Calculated properties

According to SCAN, Sr3Ru2O7 (I4/mmm) has a total magnetic moment per atom of 0.3 μB per atom.